Calculated properties

CaAu4Ga2Sn in R-3m
functional: r²SCAN
Au 5d orbital occupancy per atom: 9.6
normalized first moment of the occupied Au 5d projected density of states about EF: -4.94 eV
Ga 4s orbital occupancy per atom: 1.5
normalized first moment of the occupied Ga 4s projected density of states about EF: -6.48 eV
Ga 4p orbital occupancy per atom: 2.4
normalized first moment of the occupied Ga 4p projected density of states about EF: -3.71 eV

Ca4PdGe3 in Pmm2, orthorhombic
functional: r²SCAN
C11: 80.1 GPa
C12: 27.0 GPa
C13: 35.7 GPa
C22: 93.0 GPa
C23: 27.4 GPa
C33: 88.8 GPa